Simulation summary

trigonal HfSeTe in P-3m1, #164 / HSE06 hybrid DFT / density of states within about 0.2 eV of the Fermi level 0.176 states/eV per atom
orthorhombic NiCu2Al3 in Cmmm, #65 / DFT-LDA / density of states within about 0.2 eV of the Fermi level 0.207 states/eV per atom
cubic ZnRh2In in Fm-3m, #225 / r²SCAN+SOC / density of states within about 0.2 eV of the Fermi level 0.312 states/eV per atom
orthorhombic TaTiSi2 in Amm2, #38, on the lattice of ZrTiSi2 / SG4 / density of states within about 0.2 eV of the Fermi level 0.649 states/eV per atom / mean Fermi velocity 3.749 10⁵ m/s / Drude plasma energy (mean over directions) 4.357 eV / resistivity times mean free path, ρλ (mean over directions) 11.83 10⁻¹⁶ Ω m²
hexagonal TiNiGa in P-62m, #189, +1% biaxial strain in the (10-10) plane, other dimensions held / r2SCAN meta-GGA / density of states within about 0.2 eV of the Fermi level 0.594 states/eV per atom / energy relative to the unstrained cell 3.099 meV/atom / mean in-plane stress, positive in tension 3.458 GPa
tetragonal Pt3CuAl2 in P4/mmm, #123 / DFT (PBEsol) / density of states within about 0.2 eV of the Fermi level 0.293 states/eV per atom / Drude plasma energy (mean over directions) 6.613 eV / Drude plasma energy (in the basal plane) 7.512 eV / Drude plasma energy (along c) 4.284 eV / resistivity times mean free path, ρλ (mean over directions) 10.49 10⁻¹⁶ Ω m² / resistivity times mean free path, ρλ (in the basal plane) 8.061 10⁻¹⁶ Ω m²
cubic TiAl3 / DFT (PBEsol) / density of states within about 0.2 eV of the Fermi level 0.600 states/eV per atom / mean Fermi velocity 5.050 10⁵ m/s / shear modulus (Hill average) 74.72 GPa / Young's modulus (Hill average) 183.4 GPa / elastic constant C11 196.7 GPa / elastic constant C12 69.83 GPa [experimental value: TiAl3 (tI8, I4/mmm): shear modulus = 93 GPa (polycrystal, average of single-crystal constants); TiAl3 (I4/mmm): Young's modulus = 220 GPa (nanoindentation)]
cubic Mo6GaSi in Pm-3, #200 / r2SCAN meta-GGA / density of states within about 0.2 eV of the Fermi level 0.482 states/eV per atom
MgRhCu2 in I-4m2, on the lattice of MgAgCu2 / DFT (PBEsol) / density of states within about 0.2 eV of the Fermi level 0.578 states/eV per atom / mean Fermi velocity 4.387 10⁵ m/s / Drude plasma energy (mean over directions) 4.976 eV / Drude plasma energy (in the basal plane) 4.841 eV / Drude plasma energy (along c) 5.236 eV / resistivity times mean free path, ρλ (mean over directions) 10.20 10⁻¹⁶ Ω m²
tetragonal In5Ni in P4/mmm, #123, on the lattice of Mg5Ni / DFT-LDA / density of states within about 0.2 eV of the Fermi level 0.402 states/eV per atom
tetragonal LaAg4In2 in I4/mmm, #139 / DFT (PBEsol) / density of states within about 0.2 eV of the Fermi level 0.379 states/eV per atom / shear modulus (Hill average) 32.19 GPa / Young's modulus (Hill average) 85.96 GPa / elastic constant C11 147.1 GPa / elastic constant C12 67.05 GPa / elastic constant C13 49.81 GPa
orthorhombic TiPt5 in Cmmm, #65 / HSE06 hybrid DFT / density of states within about 0.2 eV of the Fermi level 0.571 states/eV per atom
cubic RuPdZn2 in Fm-3m, #225 / r2SCAN meta-GGA / density of states within about 0.2 eV of the Fermi level 0.671 states/eV per atom / mean Fermi velocity 4.971 10⁵ m/s / Drude plasma energy (mean over directions) 6.250 eV / resistivity times mean free path, ρλ (mean over directions) 7.489 10⁻¹⁶ Ω m²
Ag6InSn in Fm-3m / MS2 / density of states within about 0.2 eV of the Fermi level 0.290 states/eV per atom
tetragonal LaCuZnAl2 in I-4m2, #119 / r2SCAN meta-GGA / density of states within about 0.2 eV of the Fermi level 0.400 states/eV per atom / Drude plasma energy (mean over directions) 5.382 eV / Drude plasma energy (in the basal plane) 5.214 eV / Drude plasma energy (along c) 5.704 eV / resistivity times mean free path, ρλ (mean over directions) 13.06 10⁻¹⁶ Ω m² / resistivity times mean free path, ρλ (in the basal plane) 13.96 10⁻¹⁶ Ω m²
rhombohedral MoPd3 in R-3m, #166, +2.25% shear strain between [1-100] and [11-20] / AM05 / density of states within about 0.2 eV of the Fermi level 1.027 states/eV per atom / mean Fermi velocity 3.888 10⁵ m/s
tetragonal AgIr7 in P4/mmm, #123 / DFT (PBEsol) / density of states within about 0.2 eV of the Fermi level 0.848 states/eV per atom
cubic TaIrCo4 in F-43m, #216 / TM / density of states within about 0.2 eV of the Fermi level 1.346 states/eV per atom / spin polarisation near the Fermi level -60.71 % / largest spin moment on one atom 1.500 μB
Ta5Ru in C2/m, +1.5% uniaxial strain along [010] / DFT (PBEsol) / density of states within about 0.2 eV of the Fermi level 0.664 states/eV per atom / energy relative to the unstrained cell 2.671 meV/atom / uniaxial stress, positive in tension 3.435 GPa
tetragonal Ag2ZnVTe4 in I-4, #82 / HSE06 hybrid DFT / density of states within about 0.2 eV of the Fermi level 0.330 states/eV per atom / spin polarisation near the Fermi level 90.25 % / largest spin moment on one atom 1.959 μB
hexagonal Ti3Co in P6_3/mmc, #194, on the lattice of Ti3Ga / optB88-vdW / density of states within about 0.2 eV of the Fermi level 1.839 states/eV per atom
trigonal BaSi2, -2.4% uniaxial strain along [0001] / WC / density of states within about 0.2 eV of the Fermi level 0.406 states/eV per atom / mean Fermi velocity 5.751 10⁵ m/s / energy relative to the unstrained cell 2.581 meV/atom / uniaxial stress, positive in tension -1.471 GPa
monoclinic BaSrPtI in P2_1/m, #11 / OFR2 / density of states within about 0.2 eV of the Fermi level 0.401 states/eV per atom
tetragonal NbRhZn in I4mm, #107 / revTPSS / density of states within about 0.2 eV of the Fermi level 0.679 states/eV per atom / mean Fermi velocity 2.845 10⁵ m/s
hexagonal BaCuGa in P-6m2, #187, on the lattice of BaPdGa / rSCAN / density of states within about 0.2 eV of the Fermi level 1.039 states/eV per atom / mean Fermi velocity 3.470 10⁵ m/s
ZrNiCuAl in F-43m, -0.75% biaxial strain in the (001) plane / DFT (PBEsol) / density of states within about 0.2 eV of the Fermi level 0.444 states/eV per atom / mean Fermi velocity 3.731 10⁵ m/s / energy relative to the unstrained cell 0.730 meV/atom / mean in-plane stress, positive in tension -1.213 GPa
hexagonal BaPd3Ga2 in P6/mmm, #191 / DFT-LDA / density of states within about 0.2 eV of the Fermi level 0.260 states/eV per atom
tetragonal TiAu4 in I4/m, #87 / r²SCAN+SOC / density of states within about 0.2 eV of the Fermi level 0.624 states/eV per atom
tetragonal IrNiSn4 in P4/mmm, #123 / AM05 / density of states within about 0.2 eV of the Fermi level 0.324 states/eV per atom
tetragonal LiMgLaPd2 in I-4m2, #119, -0.8% uniaxial strain along [100] / OFR2 / density of states within about 0.2 eV of the Fermi level 0.481 states/eV per atom / energy relative to the unstrained cell 0.304 meV/atom / uniaxial stress, positive in tension -0.430 GPa
rhombohedral PdAu in R-3m, #166 / vdW-DF-cx / density of states within about 0.2 eV of the Fermi level 0.691 states/eV per atom / mean Fermi velocity 4.844 10⁵ m/s
orthorhombic MgCuTe2 in Amm2, #38 / DFT (PBEsol) / density of states within about 0.2 eV of the Fermi level 0.403 states/eV per atom / mean Fermi velocity 5.291 10⁵ m/s / shear modulus (Hill average) 15.62 GPa / Young's modulus (Hill average) 41.46 GPa / Drude plasma energy (mean over directions) 3.904 eV / resistivity times mean free path, ρλ (mean over directions) 20.43 10⁻¹⁶ Ω m²